hexagonal Tl₃F₂Br in P6̄m2 by GGA-PBE (remark: without LO-TO splitting) → top optical phonon 208 cm⁻¹
trigonal HfTaCSn in P3m1 by SevenNet-l3i5 (machine-learned potential) (remark: without LO-TO splitting) → top optical phonon 698 cm⁻¹
Ge3Hf3N8 in P-6 by PET-OMat-S (machine-learned potential) (remark: without LO-TO splitting) → top optical phonon 835 cm⁻¹
rhombohedral InSbSe₃ in R3m, under biaxial strain of +1.5% in the (0001) plane by MACE-MPA-0+D3(BJ) (machine-learned potential) (remark: without LO-TO splitting) → top optical phonon 209 cm⁻¹